Computed values

AlMe3 adsorbed on fluorinated MgO(111), with 13.1 bridging F per nm², adsorbed as the whole molecule, 1.09 per square nanometre / HSE06-D3//r2SCAN+rVV10 (remark: not checked against measurements) / adsorption energy referenced to ½ (AlMe3)2: -0.11 eV